Task: estimate the r2SCAN result for orthorhombic VW4Mo4 (Fmmm, #69).
Answer: formation energy -0.05 eV per atom

Task: estimate the HSE06 result for Rb3NdY2S6 (C2/m) (remark: 4f levels left out).
Answer: calculated band gap 3.21 eV